formula	space group	system	theory	mean atomic volume [Å^3/atom]
Mn1 O3 Sb1	#15	-	GGA-PBE	13
Pb2Mn3O8	C2/m	-	GGA-PBE	13
Ge2 Pd2 U1	#139	-	GGA-PBE	18
HgAuI3	Cc	-	r2SCAN+rVV10	37
H1 Nb1 Se2	#194	-	vdW-DF-cx	17
Co2 Mn1 Ni1 Y2	#12	-	r²SCAN	16
Lu5Os3Ir8B2	C2/m	no spin	r²SCAN	16
I2 O5	#14	-	r2SCAN+rVV10	15